{"formula": "KAuCdS₂", "sg": "P2/c, no. 13", "case": "+1% uniaxial strain parallel to [100]", "xc": "vdW-DF", "conduction-band effective mass [m0]": 0.45}